Calculated properties

Calculations on ZnRuPt3 [P2/c] (2 + 2 superlattice) with DFT-r2SCAN yield an average distance between Zn and its 12 nearest neighbours of 2.732 Å and an average distance between Ru and its 12 nearest neighbours of 2.710 Å. Calculations on trigonal Au6CuPdIn2 [#156] (1:1 superlattice) with DFT-r2SCAN yield a cell volume per atom of 20 A^3/atom. Calculations on hexagonal ScBi [#194] with DFT-r2SCAN yield a heat of formation of -0.9 eV/atom. With DFT-PBEsol, we obtain for monoclinic Ti2AlInN [#10] (1:1 superlattice) an electronic density of states near the Fermi level (within about 0.4 eV) of 0.521 states/eV per atom. Calculations on tetragonal TiMnCo4Sn2 [#123] (1:1 superlattice) with WC (remark: doubtful: it includes the strain energy of another functional's geometry) yield a heat of formation of -0.3 eV/atom. Calculations on tetragonal ordered Cd0.5Hg0.5Se [#129] (4:4 superlattice) with DFT-PBEsol yield an electronic density of states near the Fermi level (within about 0.4 eV) of 0.383 states/eV per atom. With DFT-PBEsol, we obtain for NbMoNi6 [P-6m2] (1 + 1 superlattice) an electronic density of states near the Fermi level (within about 0.4 eV) of 0.800 states/eV per atom. Calculations on tetragonal VRu2Zn [#123] with DFT-r2SCAN yield a heat of formation of -0.3 eV/atom.